Computed values

Task: estimate the DFT-HSE06 result for Rh on Sn's site in rutile SnO2 (P42/mnm) (charge +1, spin 1, about D2h symmetry, nucleus: Sn with 6 O at 2.05 to 2.13 Å, 3.73 Å from the atom with the most spin, mean of 4 alike) (remark: the isotropic part lacks core polarization).
Answer: a_iso(¹¹⁹Sn) 13.7 MHz and anisotropic part (A∥ − a)/2 of the ¹¹⁹Sn hyperfine interaction 0.41 MHz